Calculated properties

P63/mmc Ti3Al(0001) on P-3m1 Ho2O2Se(0001) by r2SCAN+rVV10 with HSE06 band edges (remark: this method failed a lab check: a barrier's change between two metals on one substrate; 4f levels left out) => electron barrier 0.629 eV, hole barrier 2.33 eV
WSe2 monolayer/Re(0001) by r2SCAN+rVV10 with HSE06 band edges (remark: this method failed a lab check: a barrier's change between two contacts, against spectra) => electron barrier 0.689 eV, hole barrier 1.06 eV